DFT results

hexagonal Nb4ZnC2As in P-6m2 by DFT (PBEsol) -> ΔH_f -0.59 eV/atom
monoclinic ZrTiSe4 in P2/m by DFT-LDA (remark: doubtful: it includes the strain energy of another functional's geometry) -> ΔH_f -1.21 eV/atom
tetragonal LaLi2Au3 in P4/mmm by r2SCAN meta-GGA (remark: doubtful: the cell isn't fully relaxed) -> ΔH_f -0.63 eV/atom
orthorhombic Ru4Pt in Immm by r2SCAN meta-GGA -> ΔH_f 0.04 eV/atom
orthorhombic Zn2CdS3 in Cmc21 by r2SCAN meta-GGA -> ΔH_f -0.94 eV/atom
orthorhombic Nb2Pd3Pt3 in Pmmm by AM05 (remark: doubtful: it includes the strain energy of another functional's geometry) -> ΔH_f -0.58 eV/atom
rhombohedral AuSbO2 in R-3m by DFT-LDA (remark: doubtful: it includes the strain energy of another functional's geometry) -> ΔH_f -0.73 eV/atom
NbSn3S2Se6 in P3m1 by rev-vdW-DF2 -> ΔH_f -0.48 eV/atom
orthorhombic FeGeO3 in Cmcm by vdW-DF-cx (remark: doubtful: it includes the strain energy of another functional's geometry) -> ΔH_f -1.41 eV/atom
trigonal W5TiN6 in P3m1 by SCAN (remark: doubtful: it includes the strain energy of another functional's geometry) -> ΔH_f -0.30 eV/atom
Ca2Ag2Bi2Se3S3 in Pm by DFT (PBEsol) -> ΔH_f -0.84 eV/atom
cubic VCd3 in Pm-3m by LAK -> ΔH_f 0.21 eV/atom
orthorhombic ZrGeO4 in Cmmm by DFT (PBEsol) -> ΔH_f -2.56 eV/atom
SnSeTe in P-3m1 by HSE06+D3(BJ) (remark: doubtful: it includes the strain energy of another functional's geometry) -> ΔH_f -0.08 eV/atom
cubic BaLaPt4 in F-43m by DFT (PBEsol) -> ΔH_f -0.90 eV/atom
triclinic C16H12N8S2 in P-1 by r2SCAN+D3(BJ)-ATM -> ΔH_f 0.05 eV/atom